At the rev-vdW-DF2//r²SCAN+rVV10 level, the reaction [C4H9S]* + Y(MeCp)3 → MeCp* + [C4H9S]Y(MeCp)2 (Y(MeCp)3 = tris(methylcyclopentadienyl)yttrium) at a full inhibitor layer of butanethiol (bound by BuSH + OH* → C4H9S* + H2O; 3.3 per nm²) on amorphous HfO2 with 6.7 OH per 100 Å² of surface (1.19 nm² periodic slab model) (remark: not checked against measurements; in the adsorbed product the ligand only bridges to the surface; one patch of a glass that a learned potential made) shows a reaction energy (from the separated reactants to the adsorbed products) of -0.10 eV.
According to transition-state theory on optB88-vdW//r²SCAN+rVV10, bis(acetylacetonato)dicarbonylruthenium adsorbed on a full inhibitor layer of aniline (bound by aniline → C6H6N* + ½ H2; 4.5 per nm²), less one molecule per cell, on bare TiN(100) (1.78 nm² cell) (remark: not checked against measurements; with estimated vibrations) has a Arrhenius activation energy of molecular desorption (250 °C) of 0.94 eV, a log10 of the rate constant of molecular desorption in s⁻¹ (150 °C) of 7.5, a log10 of the rate constant of molecular desorption in s⁻¹ (250 °C) of 9.7 and a log10 of the rate constant of molecular desorption in s⁻¹ (350 °C) of 11.1.
At the r²SCAN+rVV10 level, the reaction Ru(EtCp)(dmpd) → C14H19Ru* + H* (by C-H scission; Ru(EtCp)(dmpd) = (2,4-dimethylpentadienyl)(ethylcyclopentadienyl)ruthenium) at a full inhibitor layer of acetylacetone (enol) (bound by Hacac → C5H7O2* + ½ H2; 2.7 per nm²) on bare (111) face of copper (1.48 nm² periodic slab model) (remark: an unconfirmed saddle; the inhibitors move aside, over an unknown barrier) shows a reacting C-H distance at the transition state of 1.76 Å, a reacting H-Cu distance at the transition state of 1.58 Å and a reacting C-Cu distance at the transition state of 2.08 Å.
According to transition-state theory on optB88-vdW//r²SCAN+rVV10, MoCl5 adsorbed on Si(100)-(2×1), with one Cl on each dimer atom (1.18 nm² cell, gas at 10 Pa) (remark: not checked against measurements) has a log10 of the equilibrium fractional coverage by the intact molecule, ignoring reactions (250 °C) of -8.5.
At the rev-vdW-DF2//r²SCAN+rVV10 level, the reaction Hf(MeCp)2Me(OMe) → Hf(MeCp)2(OMe)* + Me* (opening one of the surface's Si-N bonds; Hf(MeCp)2Me(OMe) = methoxo(methyl)bis(methylcyclopentadienyl)hafnium) on amorphous Si3N4 with 4.3 F and 4.3 NH per nm² (1.16 nm² cell) (remark: r2SCAN+rVV10 missed its lab check on barriers; its edge-sharing tetrahedra may be unusually reactive; one patch of a glass that a learned potential made; the saddle may be that of another motion; the slab has a lower form) shows an activation barrier (from the adsorbed state) of 1.20 eV and a transition-state energy (relative to the separated reactants) of 0.29 eV.
At the transition-state theory on rev-vdW-DF2//r²SCAN+rVV10 level, the reaction [C4H9S]* + HfCpCl3 → Cl* + [C4H9S]Hf(C5H5)Cl2 (HfCpCl3 = trichloro(cyclopentadienyl)hafnium) at a full inhibitor layer of butanethiol (bound by BuSH → C4H9S* + ½ H2; 6.1 per nm²), less one molecule per cell, on bare (110) face of tungsten (in-plane cell area 1.48 nm², pressure of the gas 10 Pa) (remark: not checked against measurements; from a constrained structure, not a true saddle; the reference layer relaxed to a lower form; with estimated vibrations) shows a log10 of the rate constant of the reaction from the adsorbed state in s⁻¹ (250 °C) of -5.8.
According to r²SCAN+rVV10, the reaction C3H7O* + H2 → iPrOH + H* at a full inhibitor layer of isopropanol (bound by iPrOH → C3H7O* + ½ H2; 3.8 per nm²) on bare (0001) face of ruthenium (1.57 nm² periodic slab model) (remark: this method missed its lab check on layers' densities and losses; a lower path may exist) has a transition-state energy (relative to the separated reactants) of 0.22 eV.
According to transition-state theory on rev-vdW-DF2//r²SCAN+rVV10, the reaction Ge-H* + GeCl4 → Ge-Cl* + GeHCl3 on (2×1)-reconstructed Si0.5Ge0.5(100) with each dimer atom capped by one H (in-plane cell area 1.22 nm², pressure of the gas 10 Pa) (remark: this method missed its lab check on sticking probabilities; a lower path may exist; one random arrangement of the alloy) has a Arrhenius activation energy of the reaction from the adsorbed state (250 °C) of 0.95 eV, a log10 of the rate constant of the reaction from the adsorbed state in s⁻¹ (250 °C) of 3.2, a log10 of the reverse rate constant in s⁻¹ (250 °C) of 0.3 and a log10 of the reaction probability per collision (250 °C) of -10.6.